First-principles data

[hybrid DFT (HSE06)] corundum (Al2O3), Au_i (remark: a lower state may be missing; the carriers may be the host's own; a charge may not be stable; the guest may have taken a host atom's site; a further charge may be stable; this method missed its lab check): most positive thermodynamically stable charge state = 5 e
[hybrid DFT (HSE06)] MgO, Mn_i (remark: a lower state may be missing; the guest may have taken a host atom's site; this method missed its lab check): most positive thermodynamically stable charge state = 4 e
[hybrid DFT (HSE06)] ordered Ge0.25Si0.75 (P-4m2), Cr_Ge, atomically ordered alloy (remark: this method missed its lab check): most positive thermodynamically stable charge state = 0.00 e, minimum stable charge q_min = -1 e
[dielectric-dependent range-separated hybrid r2SCAN] Mn_Zr in free-standing monolayer 1T-ZrS2: maximum stable defect charge q_max = 2 e, most negative thermodynamically stable charge = -2 e
[hybrid DFT (HSE06)] beta-Ga2O3 (C2/m), Na on Ga's site, on the 4i site with 6 O neighbours at a mean 1.99 Å (remark: a further charge may be stable): most positive thermodynamically stable charge state = 3 e, minimum stable charge q_min = -2 e
[r2SCAN with HSE06 band edges] rutile TiO2 (P42/mnm), interstitial K (remark: a lower state may be missing; a further charge may be stable): most positive thermodynamically stable charge state = 1 e, minimum stable charge q_min = 0.00 e
[r2SCAN with HSE06 band edges] ordered Sc0.125Al0.875N (Cm), Zr_Sc, atomically ordered alloy (remark: a further charge may be stable; this method missed its lab check): most positive thermodynamically stable charge state = 1 e, minimum stable charge q_min = 0.00 e
[r2SCAN+rVV10 with HSE06 band edges] In4AsP3 (P-43m), interstitial Cu, an ordered alloy (remark: a lower state may be missing): most positive thermodynamically stable charge state = 1 e, minimum stable charge q_min = 0.00 e
[r2SCAN with HSE06 band edges] zinc-blende ZnSe (F-43m), Ge on Zn's site (remark: a further charge may be stable): most positive thermodynamically stable charge state = 2 e, minimum stable charge q_min = 0.00 e
[hybrid DFT (HSE06)] trigonal LiNbO3, W_Li: most positive thermodynamically stable charge state = 5 e, minimum stable charge q_min = -1 e
[hybrid DFT (HSE06)] 4H-SiC (P63mc), Ba on C's site, on the 2b site with 4 Si neighbours at a mean 1.88 Å: most positive thermodynamically stable charge state = 5 e, minimum stable charge q_min = -2 e
[hybrid DFT (HSE06)] ZrO2 (P42/nmc), Sc on Zr's site (remark: not checked against measurements): most positive thermodynamically stable charge state = 1 e, minimum stable charge q_min = -1 e
[hybrid DFT (HSE06)] GaAs, Cl_As: most positive thermodynamically stable charge state = 2 e, minimum stable charge q_min = 0.00 e
[DD-RSH-CAM] tetragonal BaTiO3, Cr_Ba (remark: the perfect host is probably unstable at 0 K; a further charge may be stable; this method missed its lab check): most positive thermodynamically stable charge state = 3 e, minimum stable charge q_min = 0.00 e
[hybrid DFT (HSE06)] AlAs, O_As (remark: this method missed its lab check): most positive thermodynamically stable charge state = 1 e, minimum stable charge q_min = -1 e
[hybrid DFT (HSE06)] diamond cubic Si (Fd-3m), Ca on Si's site: most positive thermodynamically stable charge state = 1 e
[hybrid DFT (HSE06)] α-Si3N4 (P31c), Br_N, at the 6c position, 3 × Si at ⟨d⟩ = 1.73 Å (remark: a further charge may be stable): most positive thermodynamically stable charge state = 2 e
[hybrid DFT (HSE06)] CuAu-ordered Ga0.5Al0.5As (P-4m2), Li_Ga, atomically ordered alloy (remark: a further charge may be stable): most positive thermodynamically stable charge state = 0.00 e, minimum stable charge q_min = -2 e
[hybrid DFT (HSE06)] CaF2 (Fm-3m), N on F's site (remark: a charge may not be stable; the carriers may be the host's own; a further charge may be stable): most positive thermodynamically stable charge state = 4 e
[r2SCAN+rVV10 with HSE06 band edges] tetragonal SnO, Er replacing Sn (remark: a further charge may be stable; this method missed its lab check): most positive thermodynamically stable charge state = 1 e, minimum stable charge q_min = 0.00 e
[DD-RSH-CAM] low quartz (SiO2), C_i (remark: a lower state may be missing; the carriers may be the host's own; a charge may not be stable; this method missed its lab check): most positive thermodynamically stable charge state = 4 e
[DD-RSH-CAM] ZnInGaO4 (R3m), Pt_Ga: most positive thermodynamically stable charge state = 2 e, minimum stable charge q_min = -1 e
[r2SCAN with HSE06 band edges] cassiterite (SnO2), Ta_Sn (remark: a further charge may be stable; this method missed its lab check): most positive thermodynamically stable charge state = 1 e, minimum stable charge q_min = 0.00 e
[DD-RSH-CAM] 2H-WS2 (P63/mmc), Cr_W (remark: this method missed its lab check): most positive thermodynamically stable charge state = 0.00 e